Calculated properties

Calculations on the reaction SiF2N(CH3)2* → SiFN(CH3)2* + F* on Co/Si-terminated CoSi2(110) with rev-vdW-DF2 yield a transition-state Si–F bond length for the bond being broken of 2.08 Å, a ν‡ (magnitude of the imaginary frequency, fixed slab) of 68 cm-1, a Bader charge on the adsorbate in the transition state (net) of -0.40 e and a change in forward activation energy on including zero-point energy of -0.05 eV.
Calculations on an O atom (bonded to 4 Zn; 3.28 Å from the defect) at an O vacancy (charge 0; the missing O was bonded to 2 Ga and 1 Zn; nearest metals Ga at 1.5 Å, Ga at 1.5 Å, Zn at 2.1 Å, Zn at 3.0 Å and Zn at 3.4 Å) in amorphous Ga-Zn oxide (Ga:Zn = 1:5) with DFT-r2SCAN (remark: such values missed their lab check; a learned potential made the glass) yield a ¹⁷O QCC (C_Q) of 2.25 MHz and a quadrupole asymmetry parameter η of 0.22.
Calculations on P on In's site near the interface of Al2O3 on In-terminated InP(001) (3.0 Å into the InP from interface 1, the upper cation-terminated (001) face of InP against Al2O3, at a site bonded to 4 P) with HISS (remark: one site in one model; a metastable level in HSE06; includes a wider rearrangement of the stack; not converged with the cell's size; the same calculation in HSE06 missed its lab check) yield a trap energy E$_{T}$ − E$_{V}$ for the +1/0 transition, with respect to the InP valence band of 0.31 eV.
With RPBE//r2SCAN+rVV10, we obtain for a neutral C atom on Sb's site in clean InSb(110) (1.80 nm² cell) (remark: r2SCAN+rVV10 missed its lab check) a segregation energy, 6th atomic layer → first (top) atomic layer (negative = favourable) of 0.42 eV, a segregation energy from the sixth atomic layer to the second atomic layer, negative if favourable of -0.09 eV, a segregation energy from the 6th to the 3rd atomic layer, negative if favorable of 0.14 eV and a segregation energy from the sixth to the fourth atomic layer, negative if favourable of -0.02 eV.
Calculations on the reactant complex of the gas-phase ligand exchange MoHCp(CO)3 + Al(CH3)3 → MoH(CH3)(CO)3 + Al(CH3)2Cp (singlet) with r2SCAN-D4//ωB97X-D3(BJ) (remark: not checked against measurements) yield a H − H(separated reactants) at 298 K of -34.3 kJ mol⁻¹.
With PBEsol ΔSCF on HSE06 geometries, we obtain for an N atom (bonded to 1 H at 1.03 Å and 3 Si at 1.88 to 1.90 Å; bonded to the added H; 0.8 Å into the 4H-SiC from the interface) at interstitial H (charge +1; at the interface) in a stack of nitrided SiO$_{2}$/4H-SiC(11-20) (remark: atoms' shifts narrowly missed their lab check; one small model of the interface) a N 1s CEBE (zero at E$_{V}$ of 4H-SiC, scale calibrated to one measured line) of 399.36 eV.
With DFT-r2SCAN, we obtain for In on Ga's site next to interstitial F in wurtzite GaN [P63mc] (charge -1, Cs symmetry, local vibrational mode: the 6th highest of 7 found about its light atoms, in a phonon gap) (remark: further local modes may be missing) a fractional contribution of the defect's fluorine atom to the kinetic energy of the mode of 0.69, a mode kinetic energy fraction on N at 2.32 Å from the defect's F of 0.05, a mode kinetic energy fraction on N at 2.42 Å from the defect's F of 0.05, a fraction of the mode's kinetic energy on a Ga atom 2.00 Å from the defect's F atom (larger fraction of 2 such atoms) of 0.02, a lesser of the fractional contributions to the mode kinetic energy from the 2 Ga neighbours 2.00 Å away from the F of the defect of 0.02 and an angle of the mode eigenvector to the crystallographic c axis at the defect's fluorine atom of 73 deg.
With HSE06 ΔSCF on r2SCAN+rVV10 geometries, we obtain for an O atom (bonded to C, and to Al of the surface) of intact adsorbed CO2 on amorphous Al$_{2}$O$_{3}$ surface with F at an areal density of 7.2 atoms/nm² (areal coverage of 0.90 per square nanometer) (remark: not checked against measurements; one small patch, and a learned potential made the glass; the surface is metastable, as it has a lower form) an O 1s core-level shift (CLS) from the line of O bound to C in gas-phase CO$_{2}$ of 1.09 eV.
Calculations on an ordered monolayer of the thiol C12H23F3S (R-SH → RS* + ½ H2, R = 12,12,12-trifluorododecyl) on pristine TiN(100) (molecular coverage 4.48 nm⁻², 2 per periodic cell) with optB88-vdW on rev-vdW-DF2 geometries (remark: this kind of calculation missed its lab check; such changes were mostly too negative; noisy by about 0.05 eV) yield a coating-induced work function change of 2.81 eV.
With DFT-r2SCAN, we obtain for Y at the bcc Mo Σ5 (310)[001] symmetric tilt GB (Γ = 1/0.78 atoms/nm²) (remark: only its sign was checked against measurements) a ΔW$_{sep}$ per solute atom (Rice-Wang), solute at the most stable site of either fracture surface, negative for embrittlement of -2.46 eV and a change in work of separation per unit area (solute at its most stable site on either fracture surface) of -0.50 J/m^2.
Calculations on gaseous ReH4 (name: rhenium tetrahydride) with binary-encounter-Bethe (BEB) theory on G0W0 levels//ωB97X-D3(BJ) (remark: not checked against measurements) yield a total ionization cross section at an incident electron energy of 50 eV of 8.53 Å², a total ionization cross section at an incident electron energy of 70 eV of 8.63 Å², a total ionization cross section at an incident electron energy of 100 eV of 8.15 Å², a total ionization cross section at an incident electron energy of 200 eV of 6.26 Å², a total ionization cross section at an incident electron energy of 500 eV of 3.60 Å² and a total ionization cross section at an incident electron energy of 1000 eV of 2.16 Å².
With DFT-r2SCAN, we obtain for an In atom (bonded to 5 O; 3.68 Å from the defect) at interstitial H (charge -1; as H on metal; nearest metals Ga at 1.7 Å, Ga at 1.9 Å, In at 3.3 Å, Ga at 3.4 Å and Ga at 3.4 Å) in amorphous In-Ga-O with In:Ga = 1:2 (remark: such values missed their lab check, which had only other elements; a learned potential made the glass; usually not the lowest form at this charge) a ¹¹⁵In quadrupole coupling C_Q (eQV_zz/h) of 247 MHz and a quadrupole asymmetry parameter η of 0.36.